Computed values

In5GaP6 (space group C2), (100) face, 6.2 Å thick layer | HSE | electron affinity (EA) 4.24 eV
TiCoGa2 (space group Cmcm), (001) face, 6.2 Å thick layer | r²SCAN | work function φ 4.27 eV
TiSn2PtS8 (space group P-3m1) | rev-vdW-DF2 | theoretical largest gap near EF 0.276 eV | theoretical energy gap between occupied and unoccupied states 0.276 eV
Sr2Ca2SbBiO (space group I4mm), (100) face, 9.5 Å thick layer | HISS+SOC (remark: doubtful: it includes the strain energy of another functional's geometry) | surface energy 0.89 J/m2